Within Boltzmann equation in PET-MAD, on a structure that the potential relaxed and DFT didn't, ScGa₃O₃N₂ (P6₃/mmc, No. 194) (temperature: 300, grain: 20) is found to have a ratio of coherences' conductivity κC to total lattice thermal conductivity at room temperature (Boltzmann equation, machine-learned force field) of 2 %, a τ_4ph⁻¹/τ_tot⁻¹ for heat-carrying phonons at room temperature (machine-learned potential, Boltzmann equation) of 5 %, a mean free path above which phonons carry half of the heat at room temperature (Boltzmann transport, machine-learned potential) of 67.5 nm and a κl,avg (grain size 20 nm, 300 K, MLIP-BTE) of 7.74 W/mK. Within Boltzmann equation in PET-OMAD, on a structure that the potential relaxed and DFT didn't, Cs₂SnAs₂ (Ibam, No. 72) (temperature: 300) is found to have a ratio of coherences' conductivity κC to total lattice thermal conductivity at room temperature (Boltzmann equation, machine-learned force field) of 15 %, a τ_4ph⁻¹/τ_tot⁻¹ for heat-carrying phonons at room temperature (machine-learned potential, Boltzmann equation) of 16 % and a mean free path above which phonons carry half of the heat at room temperature (Boltzmann transport, machine-learned potential) of 4.9 nm. Within Boltzmann equation in PET-MAD, on a structure that the potential relaxed and DFT didn't, ThAl₂As₂Se₂ (Cccm, No. 66) (temperature: 300, grain: 50) is found to have a ratio of coherences' conductivity κC to total lattice thermal conductivity at room temperature (Boltzmann equation, machine-learned force field) of 3 %, a τ_4ph⁻¹/τ_tot⁻¹ for heat-carrying phonons at room temperature (machine-learned potential, Boltzmann equation) of 4 %, a mean free path above which phonons carry half of the heat at room temperature (Boltzmann transport, machine-learned potential) of 56.5 nm and a κl,avg (grain size 50 nm, 300 K, MLIP-BTE) of 1.8 W/mK. ordered MgHf₀.₅Ti₀.₅N₂ (R3̄m, No. 166) (temperature: 300) was studied in Boltzmann equation in PET-MAD, on a structure that the potential relaxed and DFT didn't, where its ratio of coherences' conductivity κC to total lattice thermal conductivity at room temperature (Boltzmann equation, machine-learned force field) equals 13 %, its τ_4ph⁻¹/τ_tot⁻¹ for heat-carrying phonons at room temperature (machine-learned potential, Boltzmann equation) equals 15 % and its mean free path above which phonons carry half of the heat at room temperature (Boltzmann transport, machine-learned potential) equals 8.0 nm. Within Boltzmann equation in PET-MAD, on a structure that the potential relaxed and DFT didn't, AlRhO₃ (R3c, No. 161) (temperature: 300) is found to have a ratio of coherences' conductivity κC to total lattice thermal conductivity at room temperature (Boltzmann equation, machine-learned force field) of 1 %, a τ_4ph⁻¹/τ_tot⁻¹ for heat-carrying phonons at room temperature (machine-learned potential, Boltzmann equation) of 2 % and a mean free path above which phonons carry half of the heat at room temperature (Boltzmann transport, machine-learned potential) of 93.8 nm. AgRhO₂ (R3̄m, No. 166) (temperature: 300) was studied in Boltzmann equation in PET-MAD, on a structure that the potential relaxed and DFT didn't, where its ratio of coherences' conductivity κC to total lattice thermal conductivity at room temperature (Boltzmann equation, machine-learned force field) equals 0.0 %, its τ_4ph⁻¹/τ_tot⁻¹ for heat-carrying phonons at room temperature (machine-learned potential, Boltzmann equation) equals 16 % and its mean free path above which phonons carry half of the heat at room temperature (Boltzmann transport, machine-learned potential) equals 80.7 nm. LuAP perovskite (temperature: 300) was studied in Boltzmann equation in PET-MAD, on a structure that the potential relaxed and DFT didn't, where its ratio of coherences' conductivity κC to total lattice thermal conductivity at room temperature (Boltzmann equation, machine-learned force field) equals 6 %, its τ_4ph⁻¹/τ_tot⁻¹ for heat-carrying phonons at room temperature (machine-learned potential, Boltzmann equation) equals 4 % and its mean free path above which phonons carry half of the heat at room temperature (Boltzmann transport, machine-learned potential) equals 56.0 nm. Within Boltzmann equation in PET-MAD, on a structure that the potential relaxed and DFT didn't, LaPO₄ (lanthanum phosphate) (P6₂22, No. 180) (temperature: 300) is found to have a ratio of coherences' conductivity κC to total lattice thermal conductivity at room temperature (Boltzmann equation, machine-learned force field) of 12 %, a τ_4ph⁻¹/τ_tot⁻¹ for heat-carrying phonons at room temperature (machine-learned potential, Boltzmann equation) of 15 % and a mean free path above which phonons carry half of the heat at room temperature (Boltzmann transport, machine-learned potential) of 12.9 nm. RaSrAs₂ (P6̄2m, No. 189) (temperature: 300) was studied in Boltzmann equation in PET-MAD, on a structure that the potential relaxed and DFT didn't, where its ratio of coherences' conductivity κC to total lattice thermal conductivity at room temperature (Boltzmann equation, machine-learned force field) equals 7 %, its τ_4ph⁻¹/τ_tot⁻¹ for heat-carrying phonons at room temperature (machine-learned potential, Boltzmann equation) equals 6 % and its mean free path above which phonons carry half of the heat at room temperature (Boltzmann transport, machine-learned potential) equals 21.3 nm. ZrIBr (P6̄m2, No. 187) (temperature: 300) was studied in Boltzmann equation in PET-MAD, on a structure that the potential relaxed and DFT didn't, where its ratio of coherences' conductivity κC to total lattice thermal conductivity at room temperature (Boltzmann equation, machine-learned force field) equals 0.0 %, its τ_4ph⁻¹/τ_tot⁻¹ for heat-carrying phonons at room temperature (machine-learned potential, Boltzmann equation) equals 4 % and its mean free path above which phonons carry half of the heat at room temperature (Boltzmann transport, machine-learned potential) equals 66.2 nm. Within Boltzmann equation in PET-MAD, on a structure that the potential relaxed and DFT didn't, AgCoO₂ (silver cobalt oxide) (P6₃/mmc, No. 194) (temperature: 300) is found to have a ratio of coherences' conductivity κC to total lattice thermal conductivity at room temperature (Boltzmann equation, machine-learned force field) of 2 %, a τ_4ph⁻¹/τ_tot⁻¹ for heat-carrying phonons at room temperature (machine-learned potential, Boltzmann equation) of 7 % and a mean free path above which phonons carry half of the heat at room temperature (Boltzmann transport, machine-learned potential) of 82.0 nm. Within Boltzmann equation in PET-MAD, on a structure that the potential relaxed and DFT didn't, Cs₂Zn₁₀P₃Br₁₃ (Cm, No. 8) (temperature: 300) is found to have a ratio of coherences' conductivity κC to total lattice thermal conductivity at room temperature (Boltzmann equation, machine-learned force field) of 52 %, a τ_4ph⁻¹/τ_tot⁻¹ for heat-carrying phonons at room temperature (machine-learned potential, Boltzmann equation) of 22 % and a mean free path above which phonons carry half of the heat at room temperature (Boltzmann transport, machine-learned potential) of 4.9 nm. Within Boltzmann equation in PET-MAD, on a structure that the potential relaxed and DFT didn't, LaWN₃ (lanthanum tungsten nitride) (Pna2₁, No. 33) (temperature: 300) is found to have a ratio of coherences' conductivity κC to total lattice thermal conductivity at room temperature (Boltzmann equation, machine-learned force field) of 17 %, a τ_4ph⁻¹/τ_tot⁻¹ for heat-carrying phonons at room temperature (machine-learned potential, Boltzmann equation) of 6 % and a mean free path above which phonons carry half of the heat at room temperature (Boltzmann transport, machine-learned potential) of 6.0 nm. marcasite-type osmium diantimonide (temperature: 300, grain: 50) was studied in Boltzmann equation in PET-MAD, on a structure that the potential relaxed and DFT didn't, where its ratio of coherences' conductivity κC to total lattice thermal conductivity at room temperature (Boltzmann equation, machine-learned force field) equals 0.0 %, its τ_4ph⁻¹/τ_tot⁻¹ for heat-carrying phonons at room temperature (machine-learned potential, Boltzmann equation) equals 8 %, its mean free path above which phonons carry half of the heat at room temperature (Boltzmann transport, machine-learned potential) equals 69.7 nm and its κl,avg (grain size 50 nm, 300 K, MLIP-BTE) equals 8.54 W/mK. Within Boltzmann equation in PET-MAD, on a structure that the potential relaxed and DFT didn't, PdHfSe2S2 (P-3m1) (temperature: 300) is found to have a ratio of coherences' conductivity κC to total lattice thermal conductivity at room temperature (Boltzmann equation, machine-learned force field) of 0.0 %, a τ_4ph⁻¹/τ_tot⁻¹ for heat-carrying phonons at room temperature (machine-learned potential, Boltzmann equation) of 8 % and a mean free path above which phonons carry half of the heat at room temperature (Boltzmann transport, machine-learned potential) of 72.9 nm. Within Boltzmann equation in PET-OMat, on a structure that the potential relaxed and DFT didn't, Sm₂CuAsSe₂ (R3m, No. 160) (temperature: 300) is found to have a ratio of coherences' conductivity κC to total lattice thermal conductivity at room temperature (Boltzmann equation, machine-learned force field) of 5 %, a τ_4ph⁻¹/τ_tot⁻¹ for heat-carrying phonons at room temperature (machine-learned potential, Boltzmann equation) of 9 % and a mean free path above which phonons carry half of the heat at room temperature (Boltzmann transport, machine-learned potential) of 50.2 nm. K2BaSnTe4 (I-42m) (temperature: 300) was studied in Boltzmann equation in PET-OMAD, on a structure that the potential relaxed and DFT didn't, where its ratio of coherences' conductivity κC to total lattice thermal conductivity at room temperature (Boltzmann equation, machine-learned force field) equals 22 %, its τ_4ph⁻¹/τ_tot⁻¹ for heat-carrying phonons at room temperature (machine-learned potential, Boltzmann equation) equals 20 % and its mean free path above which phonons carry half of the heat at room temperature (Boltzmann transport, machine-learned potential) equals 4.2 nm. AgNdTe₂ (P2₁2₁2, No. 18) (temperature: 300) was studied in Boltzmann equation in PET-OMat, on a structure that the potential relaxed and DFT didn't, where its ratio of coherences' conductivity κC to total lattice thermal conductivity at room temperature (Boltzmann equation, machine-learned force field) equals 39 %, its τ_4ph⁻¹/τ_tot⁻¹ for heat-carrying phonons at room temperature (machine-learned potential, Boltzmann equation) equals 13 %, its mean free path above which phonons carry half of the heat at room temperature (Boltzmann transport, machine-learned potential) equals 17.9 nm, its aa component of the lattice thermal conductivity tensor at room temperature (phonon Boltzmann equation, ML interatomic potential) equals 0.59 W/mK, its κ_lat along the b axis at room temperature from the phonon Boltzmann equation with a machine-learned potential equals 0.56 W/mK and its c-axis phonon thermal conductivity κph at room temperature (Boltzmann transport equation, MLFF) equals 0.54 W/mK. Within Boltzmann equation in PET-MAD, on a structure that the potential relaxed and DFT didn't, AcBr₃ (actinium bromide) (P6₃/m, No. 176) (temperature: 300) is found to have a ratio of coherences' conductivity κC to total lattice thermal conductivity at room temperature (Boltzmann equation, machine-learned force field) of 13 %, a τ_4ph⁻¹/τ_tot⁻¹ for heat-carrying phonons at room temperature (machine-learned potential, Boltzmann equation) of 11 % and a mean free path above which phonons carry half of the heat at room temperature (Boltzmann transport, machine-learned potential) of 14.7 nm. Within Boltzmann equation in PET-OMAD, on a structure that the potential relaxed and DFT didn't, Cs2SbO2(AsO4) (P21/m) (temperature: 300) is found to have a ratio of coherences' conductivity κC to total lattice thermal conductivity at room temperature (Boltzmann equation, machine-learned force field) of 24 %, a τ_4ph⁻¹/τ_tot⁻¹ for heat-carrying phonons at room temperature (machine-learned potential, Boltzmann equation) of 19 % and a mean free path above which phonons carry half of the heat at room temperature (Boltzmann transport, machine-learned potential) of 3.7 nm. Within Boltzmann equation in PET-MAD, on a structure that the potential relaxed and DFT didn't, IrSbAs (P2₁/c, No. 14) (temperature: 300) is found to have a ratio of coherences' conductivity κC to total lattice thermal conductivity at room temperature (Boltzmann equation, machine-learned force field) of 0.0 %, a τ_4ph⁻¹/τ_tot⁻¹ for heat-carrying phonons at room temperature (machine-learned potential, Boltzmann equation) of 3 % and a mean free path above which phonons carry half of the heat at room temperature (Boltzmann transport, machine-learned potential) of 88.8 nm. Within Boltzmann equation in PET-MAD, on a structure that the potential relaxed and DFT didn't, Zn2W3O8 (P63mc) (temperature: 300) is found to have a ratio of coherences' conductivity κC to total lattice thermal conductivity at room temperature (Boltzmann equation, machine-learned force field) of 2 %, a τ_4ph⁻¹/τ_tot⁻¹ for heat-carrying phonons at room temperature (machine-learned potential, Boltzmann equation) of 4 % and a mean free path above which phonons carry half of the heat at room temperature (Boltzmann transport, machine-learned potential) of 72.0 nm. Within Boltzmann equation in PET-MAD, on a structure that the potential relaxed and DFT didn't, CdS2 (Pnnm) (temperature: 300, grain: 50) is found to have a ratio of coherences' conductivity κC to total lattice thermal conductivity at room temperature (Boltzmann equation, machine-learned force field) of 4 %, a τ_4ph⁻¹/τ_tot⁻¹ for heat-carrying phonons at room temperature (machine-learned potential, Boltzmann equation) of 11 %, a mean free path above which phonons carry half of the heat at room temperature (Boltzmann transport, machine-learned potential) of 24.4 nm and a κl,avg (grain size 50 nm, 300 K, MLIP-BTE) of 1.82 W/mK. La₂CdSe₂Br₄ (C2/m, No. 12) (temperature: 300) was studied in Boltzmann equation in PET-MAD, on a structure that the potential relaxed and DFT didn't, where its ratio of coherences' conductivity κC to total lattice thermal conductivity at room temperature (Boltzmann equation, machine-learned force field) equals 14 %, its τ_4ph⁻¹/τ_tot⁻¹ for heat-carrying phonons at room temperature (machine-learned potential, Boltzmann equation) equals 7 % and its mean free path above which phonons carry half of the heat at room temperature (Boltzmann transport, machine-learned potential) equals 10.1 nm.